When sodium antimonite [C2/c, monoclinic] is calculated with HSE06, the calculated E_g^dir is 2.69 eV and the calculated band gap including spin-orbit coupling is 2.66 eV. We ran r2SCAN on Cs2B6H6 [Fm-3m, cubic] and found that its B_0 is 14 GPa. We ran r2SCAN on Pt2YCaSb2 [P-4m2, tetragonal] and found that its B_0 is 91 GPa. When Nd2Cu2O5 [Pbam] is calculated with r2SCAN, the B_0 is 146 GPa. When W3TaHf2 [P-3m1, trigonal] is calculated with r2SCAN, the G-modulus is 67 GPa and the Young's modulus (Y) is 181 GPa. We ran r2SCAN on KNaBa4Ir2O12 [P-1] and found that its formation energy from the elements is -1.93 eV per atom. We ran r2SCAN on Co10Ge3Si7 [Pmc2_1, orthorhombic] and found that its mean atomic volume is 11.9 Å3/atom. We ran HSE06 on HfAl4C4 [P-3m1] and found that its calculated bandgap is 0.00 eV. We ran r2SCAN on Al6Ru2Ni3 [Immm, orthorhombic] and found that its D_calc is 6.21 g/cm^3, its ΔE vs. competing phases is 38 meV/atom, its atomisation energy per atom is 5.07 eV per atom and its Fermi-level density of states is 0.30 per eV per atom. We ran HSE06 with spin-orbit coupling where it matters, at 300 K on Sn3Ba4O10 [I4/mmm, tetragonal] and found that its n-type DOS effective mass m_d* at the HSE06 level is 0.37 m_e. When Au2PtBa2 [Cmcm, orthorhombic] is calculated with PBEsol, the mean atomic volume is 28.3 Å3/atom. We ran r2SCAN on Zr4Pb2C3 [R-3m] and found that its total magnetic moment per atom is 0.00 μB/atom.